DFT results

r2SCAN gives InCuMg4 [C2/c] a mean atoms-in-molecules (AIM) charge on Mg of 1.37 e, a mean atoms-in-molecules (AIM) charge on Cu of -2.68 e and a mean atoms-in-molecules (AIM) charge on In of -2.80 e.

r²SCAN+rVV10 predicts that Pu2AgRbTe4 [Cmcm] has a mean atoms-in-molecules (AIM) charge on Rb of 0.79 e, a mean atoms-in-molecules (AIM) charge on Ag of 0.03 e, a mean atoms-in-molecules (AIM) charge on Pu of 1.60 e and a mean atoms-in-molecules (AIM) charge on Te of -1.01 e.